DFT results

Compound; System; Theory; Remark; Result
PtS2 on WSeTe; -; HSE06 with r2SCAN's spin-orbit shift; -; "theoretical E_g(WSeTe) 1.493 eV; theoretical E_g(PtS2) 2.621 eV"
ScGa3 on GaAs(001); -; r2SCAN meta-GGA; -; interface energy 0.32 J/m2
epitaxial SrTiO3 grown on Si(100), with 6 added O atoms; -; r2SCAN+rVV10; not checked against measurements; out-of-plane high-frequency dielectric constant of the film 5.51
Zr substituting for Co at the CoSi2(001)/Si(001) interface with a half monolayer of Co; areal density 1.69 × 10¹⁴ cm⁻²; HSE06 hybrid DFT; "another sort of site lies lower; the contact is strongly strained; a lone dopant may differ; an idealized interface; the same calculation in r2SCAN failed its lab check"; "substitutional site energy on the Co site at the interface, relative to the main interface site 0.00 eV; interfacial interstitial energy relative to the main interface site -0.68 eV; ΔE (substituting for Co in bulk CoSi2, relative to the main interface site) 2.05 eV"
I-4 Ni3P(110) on Fm-3m LiH(100); -; r2SCAN+rVV10 with HSE06 band edges; this method failed a lab check: a barrier's change between two metals on one substrate; "n-type SBH 1.35 eV; p-type SBH 2.61 eV"
4H-SiC(000-1)/VH2 interface; -; r2SCAN meta-GGA; -; interface energy 0.81 J/m2
Al_Si at the graded SiO2/Si(110) interface; areal density 1.59 × 10¹⁴ cm⁻²; HSE06 hybrid DFT; "a nearly equal site gives another shift; energies inside the insulator are largely the cost of charging the slab; an idealized interface; this method failed its lab check"; "energy of the substitutional solute deep inside the Si region, relative to the primary interface site 0.83 eV; energy on the substitutional site in the first atomic layer of Si relative to the main interface site 0.00 eV"
film of In(101) on SrCaSn(001); -; r2SCAN+rVV10 with HSE06 band edges; this method failed a lab check: a barrier's change between two metals on one substrate; "n-type SBH 0.48 eV; p-type SBH 0.14 eV"